Simulation summary

formula & case & functional & remark & result \\
\hline
amorphous mixed oxide of indium, gallium and zinc in the atomic proportions 1:2:1 & Zn atom (bonded to 5 O; to 4 O without the defect; 2.99 Å from the defect) at an O vacancy (charge +2; the missing O was bonded to 2 In and 1 Ga; nearest metals Ga at 2.4 Å, In at 2.4 Å, In at 2.4 Å, Zn at 3.0 Å and In at 3.6 Å) & HSE06 on r2SCAN geometries & such values missed their lab check; a learned potential made the glass & quadrupole coupling C_Q of ⁶⁷Zn -22.6 MHz \\
gaseous Ti(NMe2)3(SMe)⁺ & doublet, cation of: tris(dimethylamido)(methanethiolato)titanium & ωB97X-D3(BJ) & - & shortest Ti-N distance (center to ligand) 1.836 Å; longest Ti-N distance (center to ligand) 2.086 Å; Ti-S distance 2.257 Å; smallest N-Ti-N angle 99 degrees; largest N-Ti-N angle 115 degrees; smallest N-Ti-S angle 106 degrees \\